Relaxed structures from a DFT study of a free-standing 0.42 nm diameter [110] nanowire of TaC (Fm-3m); 4 atoms per repeat

They can include metastable forms, forms that only their symmetry keeps from distorting, and reference structures, such as a clean host or a free molecule. Many lattices were held, and may come from another functional.

A wire (2 C and 2 Ta atoms), relaxed in PBEsol:
4
Lattice="3.1587 0 0 0 13.7 0 0 -6.85 11.8645" pbc="T F F"
Ta 0 2.954 4.848
C 1.579 2.264 5.853
C 0 4.585 6.012
Ta 1.579 3.896 7.016

A wire (2 C and 2 Ta atoms), relaxed in r2SCAN:
4
Lattice="3.1587 0 0 0 13.7 0 0 -6.85 11.8645" pbc="T F F"
Ta 0 2.951 4.838
C 1.579 2.274 5.855
C 0 4.576 6.01
Ta 1.579 3.899 7.027

A wire (2 C and 2 Ta atoms, net moment 2 μB), relaxed in r2SCAN:
4
Lattice="3.1587 0 0 0 13.7 0 0 -6.85 11.8645" pbc="T F F"
Ta 0 2.949 4.814
C 1.579 2.291 5.865
C 0 4.559 6
Ta 1.579 3.901 7.051
